Computed values

Compound; Space group; Theory; Remark; Formation energy [eV per atom]
PdCuGa2; P4/mmm; r2SCAN+D3(BJ)-ATM; -; -0.29
CdMg2S2O; Cm; HSE06; doubtful: it includes the strain energy of another functional's geometry; -1.50
Cs2KLa3Se5Te; Cm; PBEsol; -; -1.72
AlAsSZn; R3m; r2SCAN; -; -0.81
Ga2SbSeTe3; Cm; r2SCAN; -; -0.26
Zr4GeC2S; P-6m2; LDA; -; -1.23
ordered Hf0.5Zr0.5Si2C3; Cm; r2SCAN; -; -0.19
AsCaInO; P6_3mc; HSE06; -; -1.53
AuPd6Pt; Fm-3m; GAM; -; -0.03
BaGa4O10Pb3; P1; r2SCAN; -; -1.85
Cd3Hg2Te5; Imm2; rev-vdW-DF2; doubtful: it includes the strain energy of another functional's geometry; -0.26
BiBr2I4K2Tl; P1; r2SCAN; -; -1.26
ordered Sn0.3Si0.7; I-4m2; HSE06; -; 0.14
Cd5HgO6; C2/m; SevenNet-l3i5 (machine-learned potential); -; -0.87
Al6As4PSb; P3m1; PET-OMAD-S (machine-learned potential); -; -0.37
ordered CdSn0.5Ge0.5P2; I-4; MACE-MPA-0+D3(BJ) (machine-learned potential); -; -0.07
Sn3Te; P4/mmm; MS0; -; -0.07
Ba4ISbTe2; I4/mmm; vdW-DF-cx; -; -1.81
GeSi2; C2/m; HSE06; doubtful: it includes the strain energy of another functional's geometry; 0.01
ordered Sr0.5Ca0.5YAu2Zn2; C2/m; optB88-vdW; doubtful: it includes the strain energy of another functional's geometry; -0.70
AsBrTe; P3m1; r2SCAN+D3(BJ); -; -0.34
Hf2KO6Sc; Imm2; r2SCAN; -; -3.43
BeCdZn2S4; I-42m; PBEsol; -; -0.84
C6Si5Ta; P3m1; PET-OMAD-S (machine-learned potential); -; -0.14